First-principles data

r2SCAN+rVV10 predicts that a bilayer of SnSSe (S-Sn-Se from the bottom) on ZrSe2 in AbC BaC stacking (stacking sequence read from the bottom up, capital letters denote anions, lattice-matched by strain) (remark: not checked against measurements) has a total energy relative to the AbC AcB stacking of 10.30 meV per unit cell, an interlayer distance between facing atomic planes of 3.117 angstrom, a potential step (top vacuum minus bottom vacuum) of 208.1 mV, a rigid-layer shear (C) mode frequency of 13.7 1/cm, an interlayer breathing frequency ωLB in the rigid-layer model of 29.5 1/cm and an electron transfer from the bottom layer to the top layer of 3.17 ×10¹² cm⁻². optB86b-vdW predicts that HfSSe(Se-Hf-S)/SnS2 in AbC CbA stacking, HfSSe on top and its atoms listed from the bottom (stacking sequence read from the bottom up, capital letters denote anions, lattice-matched by strain) (remark: not checked against measurements; sensitive to the choice of valence shells) has a total energy relative to the AbC AcB stacking of 68.93 meV per unit cell and an interlayer distance between facing atomic planes of 3.645 angstrom. r2SCAN+rVV10 gives an AbC CbA antiparallel heterostructure with MgBr2 as the upper layer and ZrSe2 as the lower layer (stacking sequence read from the bottom up, capital letters denote anions, lattice-matched by strain) (remark: not checked against measurements) a total energy relative to the AbC AcB stacking of 62.13 meV per unit cell, an interlayer distance between facing atomic planes of 3.820 angstrom and a potential step (top vacuum minus bottom vacuum) of 98.7 mV. r2SCAN+rVV10 predicts that monolayer SnSSe on monolayer HfSe2, S-Sn-Se from the bottom, in the stacking halfway between AbC AcB and AbC BaC (stacking sequence read from the bottom up, capital letters denote anions, lattice-matched by strain) (remark: not checked against measurements) has a total energy relative to the AbC AcB stacking of 19.02 meV per unit cell, an interlayer distance between facing atomic planes of 3.216 angstrom and a potential step (top vacuum minus bottom vacuum) of 274.9 mV. HSE06-D3(BJ) on r2SCAN+rVV10 geometries gives an antiparallel bilayer of CdI2-type PbBr2 midway between AbC AcB and AbC BaC stacking (stacking notation starts at the bottom, capitals mark anions) (remark: not checked against measurements; sensitive to the layer spacing, which this method didn't relax) a total energy relative to the AbC AcB stacking of 26.40 meV per unit cell. rev-vdW-DF2 predicts that HfSSe(S-Hf-Se)/HfS2 in AbC CbA stacking, HfSSe on top and its atoms listed from the bottom (stacking sequence read from the bottom up, capital letters denote anions, lattice-matched by strain) (remark: not checked against measurements; sensitive to the choice of valence shells) has a total energy relative to the AbC AcB stacking of 59.05 meV per unit cell and an interlayer distance between facing atomic planes of 3.490 angstrom. r2SCAN+rVV10 gives monolayer SnSSe on monolayer PtSe2, S-Sn-Se from the bottom, in the stacking halfway between AbC AcB and AbC BaC (stacking sequence read from the bottom up, capital letters denote anions, lattice-matched by strain) (remark: not checked against measurements) a total energy relative to the AbC AcB stacking of 11.82 meV per unit cell, an interlayer distance between facing atomic planes of 3.176 angstrom and a potential step (top vacuum minus bottom vacuum) of 335.2 mV. optB86b-vdW gives a bilayer of BiTeI (Te-Bi-I from the bottom) in AbC CbA stacking (stacking notation starts at the bottom, capitals mark anions) (remark: not checked against measurements; sensitive to the choice of valence shells) a total energy relative to the AbC AcB stacking of 94.81 meV per unit cell and an interlayer distance between facing atomic planes of 3.972 angstrom. r2SCAN+rVV10 gives the PtSSe/PtS2 heterobilayer (PtSSe on top, Se-Pt-S from the bottom) with the top layer slid 7/12 of the long cell diagonal from AbC CbA stacking (sites lettered from the bottom, anions upper-case, strained to a shared lattice, AbC AcB at 1/3) (remark: not checked against measurements) a total energy relative to the AbC AcB stacking of 20.75 meV per unit cell, an interlayer distance between facing atomic planes of 3.102 angstrom and a potential step (top vacuum minus bottom vacuum) of -635.2 mV. rev-vdW-DF2 gives an antiparallel bilayer of CdI2-type ZnCl2 on PtS2 midway between AbC AcB and AbC BaC stacking (sites lettered from the bottom, anions in capitals, strained to a common lattice) (remark: not checked against measurements) a total energy relative to the AbC AcB stacking of 12.66 meV per unit cell, an interlayer distance between facing atomic planes of 3.151 angstrom and a potential step (top vacuum minus bottom vacuum) of 151.1 mV.